Crystal	Space group	Theory	R2SCAN gap with the coupling [eV]
Cs5IO6	C2/m, No. 12	r2SCAN + spin-orbit coupling	2.16